Computed values

Calculations on gaseous Ga(EtCp) (name: (ethylcyclopentadienyl)gallium) with binary-encounter-Bethe (BEB) theory on G0W0 levels//ωB97X-D3(BJ) (remark: this method missed its lab check) yield a maximum of the total ionization cross section σ_ion(E) for electron collisions of 21.4 Å². Calculations on an N atom (bonded to 2 C and Hf, and to Ta of the surface; N-C 1.47 to 1.49 Å, N-Hf 2.28 Å, N-surface Ta 2.32 Å; one of 2 alike) of intact adsorbed Hf(NEtMe)4 on uncovered, distorted (100) face of TaN in its cubic phase (at a coverage of 0.65/nm²) with r2SCAN on r2SCAN+rVV10 geometries (remark: the thin slab distorts; the surface is metastable, as it has a lower form) yield a Q_Bader of N (ground state) of -1.28 e and an initial-state N 1s CLS range over like atoms (max − min) of 0.08 eV.